First-principles data

r2SCAN meta-GGA predicts that an O atom (bonded to 1 In and 2 Ga; 3.45 Å from the defect) at an O vacancy holding one H (charge +1; as H on metal; the missing O was bonded to 2 In and 2 Ga; nearest metals Ga at 1.8 Å, Ga at 2.2 Å, In at 2.3 Å, In at 2.7 Å and Ga at 3.5 Å) in amorphous In-Ga-O with In:Ga = 1:2 (remark: not checked against measurements; a learned potential made the glass; includes a lasting rearrangement of the glass; without the cell's charged background, about 0.2 eV higher per unit of positive charge; with the core hole its sign may differ) has an initial-state O 1s core-level binding energy shift relative to the O average in the defect-free film of 0.45 eV and an O 1s binding energy shift in the initial-state approximation, relative to the same atom without the defect of 0.03 eV.

rev-vdW-DF2//r2SCAN+rVV10 predicts that (benzene)(1,3-cyclohexadiene)ruthenium adsorbed on β-Si3N4(0001) with 6.0 NH2 and 6.0 NH per nm² (coverage 0.67 per nm², intact) (remark: not checked against measurements) has a binding energy to the surface (negative if bound) of -0.56 eV.

rev-vdW-DF2 predicts that Nb_W–H_ad defect pair in a free-standing trigonal-prismatic (2H) WS2 monolayer (remark: the same atoms are lower as another defect; not checked against measurements) has a formation energy when neutral (from bcc Nb, H2 gas and bcc W) of -0.16 eV.

RPBE on rescaled r2SCAN geometries predicts that cleavage on the (01-12) plane of Be [P63/mmc] (cut between atomic planes 0.44 Å apart, reconstructed in a cell of 2.26 × 10.60 Å) (remark: not checked against measurements) has a relaxed W_sep (two-surface total, lowest-energy r2SCAN geometry found) of 3.99 J/m^2.

B2GP-PLYP-D3(BJ)//ωB97X-D3(BJ) gives the gas-phase dissociation Mo(NtBu)(NMe2) → Mo(NtBu) + NMe2 (remark: not checked against measurements; a ground state's spin is unsure; spin-contaminated) a bond dissociation energy at 0 K of 3.67 eV.

PBEsol + Boltzmann transport with a constant mean free path gives rhombohedral Be3Nb [R-3m, rhombohedral] (structure optimized with r2SCAN) (remark: the same calculation in r2SCAN missed its lab check) a weak-field ordinary Hall coefficient at 295 K with the magnetic field along the a axis of -5.21 ×10⁻¹⁰ m³/C, an ordinary weak-field Hall coefficient at 295 K with the field along the c axis (negative for electron-like carriers) of -3.31 ×10⁻¹⁰ m³/C and a direction-averaged initial slope dρ_H/dB of the ordinary Hall resistivity at 295 K (negative if electron-like) of -4.58 ×10⁻¹⁰ m³/C.

r2SCAN meta-GGA predicts that an interstitial Ge atom (Ge_i) in cubic Y2O3 (minimum-energy geometry along the jump path) (remark: an unsure charge correction; not checked against measurements) has an Ω_rel for q = +4 with EF at the valence-band maximum of 22.9 Å³ and a relaxation volume in charge state +4 with the Fermi level at the conduction band minimum of 40.3 Å³.

r2SCAN+rVV10 gives the band of the N-H stretch of NH bonded to three Al (one mode per cell) at the reacting site after the step N2H4(g) → N2H3* + H* (at two bonded surface atoms (bare Al and bare N)) on clean AlN(10-10) (simulation cell of 1.2 nm²) (remark: not checked against measurements; the product may have lower forms) an IIR per cell (E ⊥ surface) of 3.2 km/mol.